Computed values

- Ti$_{3}$Fe$_{4}$Ga (P4/mmm, tetragonal): r2SCAN magnetization M 0.52 Bohr magnetons per atom
- PbCe2Cl2 (P-3m1): r²SCAN+rVV10 magnetization M 0.00 Bohr magnetons per atom
- U$_{2}$H$_{2}$I$_{3}$Br (P3m1, trigonal): r²SCAN+rVV10 magnetization M 0.00 Bohr magnetons per atom
- Mn$_{2}$SeBr$_{2}$ (R$\bar{3}$m, rhombohedral): r²SCAN+rVV10 magnetization M 0.00 Bohr magnetons per atom